compound & symmetry & method & result \\
\hline
GdGa3(BO3)4 & R32 & DFT-r2SCAN & lowest zone-center optical phonon frequency 33 cm⁻¹ \\
Li2FeSiO4 & Pmn2_1 & r2SCAN+U & lowest zone-center optical phonon frequency 116 cm⁻¹ \\
ZnTi6N4 & P6_3/mmc & DFT-r2SCAN & lowest zone-center optical phonon frequency -45 cm⁻¹; maximum zone-center phonon frequency without the nonanalytic correction 593 cm⁻¹ \\
BiCu7O12 & Im-3 & r2SCAN+U & lowest zone-center optical phonon frequency 54 cm⁻¹ \\
MgMnF5 & P-1 & r2SCAN+U & lowest zone-center optical phonon frequency 56 cm⁻¹ \\
CuGa2O4 & I4_1/amd & r2SCAN+U & lowest zone-center optical phonon frequency -35 cm⁻¹ \\
NiMnSc2O6 & P2_1/c & DFT-r2SCAN & lowest zone-center optical phonon frequency 83 cm⁻¹ \\
B3 MgS & - & r2SCAN+rVV10 & lowest zone-center optical phonon frequency 340 cm⁻¹; highest zone-centre vibrational frequency including the LO shift 437 cm⁻¹; mean polar phonon frequency 340 cm⁻¹ \\
LiPd2Sb & Fm-3m & r2SCAN+rVV10 & lowest zone-center optical phonon frequency 101 cm⁻¹; maximum zone-center phonon frequency without the nonanalytic correction 334 cm⁻¹ \\
CrTaO4 & I4_1md & r2SCAN+rVV10 & lowest zone-center optical phonon frequency 111 cm⁻¹ \\
LuWO4 & P2/c & r2SCAN+U & lowest zone-center optical phonon frequency 105 cm⁻¹ \\
Bi2ZnFe2O8(OH)2 & P21/c & r2SCAN+U & lowest zone-center optical phonon frequency -86 cm⁻¹ \\
PbNd2Si2Se8 & C2/c & r2SCAN+rVV10 & lowest zone-center optical phonon frequency 31 cm⁻¹; highest phonon frequency 447 cm⁻¹ \\
cryolite-type Na3TiF6 & - & r2SCAN+U & lowest zone-center optical phonon frequency 51 cm⁻¹ \\
BaAg2SiS4 & I-42m & r2SCAN+rVV10 & lowest zone-center optical phonon frequency 9 cm⁻¹; highest zone-centre vibrational frequency including the LO shift 542 cm⁻¹; highest principal value of the static permittivity tensor ε(0) 10.1 \\
Li4FeSi2O7 & Cc & r2SCAN+U & lowest zone-center optical phonon frequency 100 cm⁻¹ \\